amorphous SiO₂ surface with an OH density of 4.1 nm⁻², dimethylbis(methylcyclopentadienyl)hafnium adsorbed on a full inhibitor layer of (dimethylamino)trimethylsilane (bound by SiMe3(NMe2) + H* → SiC3H9* + C2H7N; 2.8 per nm²), supercell area of 1.45 nm² by r2SCAN+rVV10 (remark: not checked against measurements; one patch of a glass that a learned potential made; the slab has a lower form) => energy of molecular adsorption, with negative values meaning bound -0.63 eV
Cl- and NH-capped β-Si₃N₄(0001) (6.0 and 6.0 sites/nm², respectively), Mo(CO)6 adsorbed, supercell area of 1.50 nm² by ωB97M-V//r2SCAN+rVV10 (remark: not checked against measurements) => energy of molecular adsorption, with negative values meaning bound -0.43 eV
bare W(110), butanethiol adsorbed, 1.13 nm² cell by rev-vdW-DF2//r2SCAN+rVV10 (remark: this method missed its lab check on desorption) => energy of molecular adsorption, with negative values meaning bound -1.87 eV